Computed values

We ran B2GP-PLYP-D3(BJ)//ωB97X-D3(BJ) on the gas-phase dissociative ionization e⁻ + Fe(CO)3(OH2) → Fe(CO)3 + H2O⁺ + 2 e⁻ (remark: not checked against measurements; spin-contaminated) and found that its thermochemical threshold at 0 K is 12.78 eV.

We ran CCSD(T)//ωB97X-D3(BJ) on the gas-phase dissociative ionization e⁻ + Si(nPr)(OMe)2 → Si(nPr)(OMe)⁺ + OCH3 + 2 e⁻ (remark: not checked against measurements) and found that its thermochemical threshold at 0 K is 11.11 eV.

When the gas-phase dissociative ionization e⁻ + NiCl2(NCMe) → NiCl2⁺ + MeCN + 2 e⁻ (NCMe: acetonitrile) is calculated with r2SCAN-D4//ωB97X-D3(BJ) (remark: not checked against measurements; a ground state's spin is unsure), the thermochemical threshold at 0 K is 12.28 eV.

When electron-impact ion-pair formation from gas-phase CClBrI2 giving CClI2⁺ and Br⁻ is calculated with B2GP-PLYP-D3(BJ)//ωB97X-D3(BJ) (remark: not checked against measurements), the thermochemical threshold at 0 K is 6.49 eV.

We ran CCSD(T)//ωB97X-D3(BJ) on the gas-phase dissociative electron attachment e⁻ + ZnMeBr → ZnBr⁻ + CH3 (remark: not checked against measurements) and found that its thermochemical threshold at 0 K is 1.00 eV.

We ran B2GP-PLYP-D3(BJ)//ωB97X-D3(BJ) on the gas-phase ion-pair formation e⁻ + Fe(CO)3(SMe2) → Fe(CO)3⁻ + Me2S⁺ + e⁻ (remark: not checked against measurements; a ground state's spin is unsure; spin-contaminated) and found that its thermochemical threshold at 0 K is 8.06 eV.

We ran PBE0-D3(BJ)//ωB97X-D3(BJ) on the gas-phase dissociative electron attachment e⁻ + SiF(SH) → SiF + SH⁻ (remark: not checked against measurements) and found that its thermochemical threshold at 0 K is 1.53 eV.

We ran PBE0-D3(BJ)//ωB97X-D3(BJ) on dissociative electron capture by gaseous MgI(OH) to give Mg(OH)⁻ and atomic iodine (remark: not checked against measurements) and found that its thermochemical threshold at 0 K is 2.28 eV.

When dissociative electron ionisation of an isolated H2O2 molecule giving neutral HO2, H⁺ and 2 outgoing electrons (parent molecule: hydrogen peroxide) is calculated with ωB97M-V//ωB97X-D3(BJ), the thermochemical threshold at 0 K is 17.03 eV.

We ran r2SCAN-D4//ωB97X-D3(BJ) on the gas-phase dissociative ionization e⁻ + GeMe3(SiMe3) → GeMe2(SiMe3)⁺ + CH3 + 2 e⁻ (remark: not checked against measurements) and found that its thermochemical threshold at 0 K is 9.11 eV.

We ran PBE0-D3(BJ)//ωB97X-D3(BJ) on the gas-phase ion-pair formation e⁻ + GeH2(SMe2) → GeH2⁻ + Me2S⁺ + e⁻ (remark: not checked against measurements) and found that its thermochemical threshold at 0 K is 8.38 eV.

When the gas-phase ion-pair formation e⁻ + CF3CH=CHF → CF3⁻ + CHF=CH⁺ (rearranged) + e⁻ (parent molecule: (E)-1,3,3,3-tetrafluoropropene) is calculated with CCSD(T)//ωB97X-D3(BJ) (remark: not checked against measurements), the thermochemical threshold at 0 K is 11.73 eV.

When the gas-phase dissociative ionization e⁻ + InCl2(OH) → InCl2 + OH⁺ + 2 e⁻ is calculated with CCSD(T)//ωB97X-D3(BJ) (remark: not checked against measurements), the thermochemical threshold at 0 K is 16.48 eV.

When the gas-phase dissociative electron attachment e⁻ + SH(OMe) → SH + OCH3⁻ is calculated with CCSD(T)//ωB97X-D3(BJ) (remark: not checked against measurements), the thermochemical threshold at 0 K is 0.99 eV.

When dissociative attachment (e + SbI → Sb⁻ + I, gas phase) is calculated with B2GP-PLYP-D3(BJ)//ωB97X-D3(BJ) (remark: not checked against measurements), the thermochemical threshold at 0 K is 1.12 eV.

We ran B2GP-PLYP-D3(BJ)//ωB97X-D3(BJ) on the gas-phase dissociative ionization e⁻ + SiH3(OiPr) → SiH2(OiPr) + H⁺ + 2 e⁻ (remark: not checked against measurements) and found that its thermochemical threshold at 0 K is 17.40 eV.

When the gas-phase dissociative ionization e⁻ + Ge(CH2tBu)Cl3 → GeCl3⁺ + CH2tBu + 2 e⁻ is calculated with B2GP-PLYP-D3(BJ)//ωB97X-D3(BJ) (remark: not checked against measurements), the thermochemical threshold at 0 K is 11.77 eV.

We ran CCSD(T)//ωB97X-D3(BJ) on electron-impact dissociative attachment of HCHO gas forming HCO and H⁻ (remark: not checked against measurements) and found that its thermochemical threshold at 0 K is 3.01 eV.

When the gas-phase dissociative ionization e⁻ + YCl3 → YCl2⁺ + Cl + 2 e⁻ is calculated with CCSD(T)//ωB97X-D3(BJ) (remark: not checked against measurements), the thermochemical threshold at 0 K is 11.94 eV.

When dissociative electron ionisation of an isolated POF molecule giving neutral PO, F⁺ and 2 outgoing electrons is calculated with ωB97M-V//ωB97X-D3(BJ) (remark: not checked against measurements), the thermochemical threshold at 0 K is 23.11 eV.

When e + SnF2I → I + SnF2+ + 2e (dissociative ionization, gas phase) is calculated with B2GP-PLYP-D3(BJ)//ωB97X-D3(BJ) (remark: not checked against measurements), the thermochemical threshold at 0 K is 11.65 eV.

We ran PBE0-D3(BJ)//ωB97X-D3(BJ) on dissociative electron capture by gaseous ScH2(NH2) to give ScH(NH2)⁻ and atomic hydrogen (remark: not checked against measurements) and found that its thermochemical threshold at 0 K is 2.36 eV.

We ran B2GP-PLYP-D3(BJ)//ωB97X-D3(BJ) on the gas-phase dissociative electron attachment e⁻ + WF5(OSiMe3) → WF4(OSiMe3) + F⁻ (remark: not checked against measurements) and found that its thermochemical threshold at 0 K is 1.70 eV.

When the gas-phase ion-pair formation e⁻ + TaCl4(acac) → TaCl3(acac)⁺ + Cl⁻ + e⁻ (acac: acetylacetonato) is calculated with r2SCAN-D4//ωB97X-D3(BJ) (remark: not checked against measurements), the thermochemical threshold at 0 K is 6.42 eV.